Computed values

formula, symmetry, system, theory, result
ZnCdMgTe₃, "P3m1, #156", -, DFT (PBEsol), lowest optical phonon at the zone centre (negative if imaginary) 29.24 cm⁻¹
monoclinic barium bismuthate, "C2/m, #12", "(100) biaxial strain, ε = +3%", PBE+D3(BJ), "density of states within about 0.2 eV of the Fermi level 0.038 states/eV per atom; energy relative to the unstrained cell 19.37 meV/atom; mean in-plane stress, positive in tension 6.076 GPa"